monoclinic Sn2PtS3Se3 (Cm) (under biaxial strain of -1% in the (001) plane) was studied in r2SCAN+rVV10, where its longest Sn–X distance (X = first-shell neighbor) equals 2.685 angstrom and its strain perpendicular to the (001) plane equals 1.204 %.
monoclinic ordered Sn0.125Si0.875 (Cm) (under biaxial strain of -1.6% in the (001) plane) was studied in HSE06, where its longest Sn–X distance (X = first-shell neighbor) equals 2.552 angstrom and its strain perpendicular to the (001) plane equals 1.020 %.
Within r²SCAN, orthorhombic SnPb3C2Ge2 (Pmm2) (under biaxial strain of -1.6% in the (001) plane) is found to have a longest Sn–X distance (X = first-shell neighbor) of 2.257 angstrom and a strain perpendicular to the (001) plane of 1.653 %.
monoclinic HfMoSn2S8 (C2/m) (under biaxial strain of +1.5% in the (010) plane) was studied in r²SCAN, where its longest Sn–X distance (X = first-shell neighbor) equals 2.626 angstrom and its strain perpendicular to the (010) plane equals -0.890 %.
Within r²SCAN, monoclinic PbSnSSe (P2/m) (uniaxial [100] strain of -0.5%) is found to have a longest Sn–X distance (X = first-shell neighbor) of 2.967 angstrom and an average strain perpendicular to the loading direction of 0.178 %.
Within r²SCAN, Pb2HgSn3Se6 (C2/m) (-3% uniaxial strain along [010], other dimensions held) (remark: doubtful: two programs disagree under PBEsol) is found to have a longest Sn–X distance (X = first-shell neighbor) of 3.435 angstrom.
Within r2SCAN+rVV10, orthorhombic SnS (Cmc21) (pressure: 2 GPa) is found to have a longest Sn–X distance (X = first-shell neighbor) of 2.666 angstrom and a relative volume change of -5.776 %.
Within r²SCAN, orthorhombic SnPbGe2 (Pmc21) (under biaxial strain of -1.6% in the (001) plane) is found to have a longest Sn–X distance (X = first-shell neighbor) of 2.663 angstrom and a strain perpendicular to the (001) plane of 0.671 %.
monoclinic TiSnSe4 (C2/m) (under biaxial strain of -1.2% in the (100) plane) was studied in rVV10, where its longest Sn–X distance (X = first-shell neighbor) equals 2.796 angstrom and its strain perpendicular to the (100) plane equals 1.868 %.
monoclinic ordered Sn0.25Si0.75 (Cm) (under biaxial strain of +3% in the (001) plane) was studied in HSE06, where its longest Sn–X distance (X = first-shell neighbor) equals 2.630 angstrom and its strain perpendicular to the (001) plane equals -1.821 %.
Within HSE06, alpha-WSnO4 is found to have a longest Sn–X distance (X = first-shell neighbor) of 2.381 angstrom.
Within r²SCAN, monoclinic Sc6Sn2SiTe3 (C2/m) (pressure: 2 GPa) is found to have a longest Sn–X distance (X = first-shell neighbor) of 2.864 angstrom and a relative volume change of -2.886 %.